Simulation summary

compound	symmetry	case	method	relaxation volume difference ΔΩ$_{rel}$ (pair minus sum of isolated defects) [Å3]	largest displacement among the host lattice atoms [Å]	Ru Bader charge [e]	shortest Ru-Mo interatomic distance [Å]	displacement of Ru from the ideal lattice site [Å]
Mo	Im-3m	Ru-Ru pair (Ru on Mo's site), 108-site supercell, 2.95 Å apart, on lattice sites 3.15 Å apart, sharing 4 host neighbours	r²SCAN	0.2	0.05	-0.79	2.71	0.10